1. orthorhombic Hg$_2$AgPO$_4$ (Pbam, orthorhombic): r2SCAN average on-site IFC (Ag) 69 N/m, average on-site IFC (Hg) 132 N/m, average on-site IFC (P) 908 N/m, average on-site IFC (O) 301 N/m
2. trigonal PtBaTeO$_6$ (P312, trigonal), at 300 K: r2SCAN cutoff frequency for 50% of the phonon heat transport 67 cm^-1, cutoff frequency for 90% of the phonon heat transport 176 cm^-1
3. Ba3Lu4O9 (R32): r2SCAN average on-site IFC (Ba) 92 N/m, average on-site IFC (Lu) 276 N/m, average on-site IFC (O) 144 N/m
4. monoclinic AlKF$_4$ (P2$_1$/m, monoclinic), electrons: HSE06+SOC maximum S²σ/τ at room temperature 3.1 ×10¹⁰ W/(m K² s), maximum S²σ/τ at 600 K 8.8 ×10¹⁰ W/(m K² s), maximum S²σ/τ at 900 K 16 ×10¹⁰ W/(m K² s)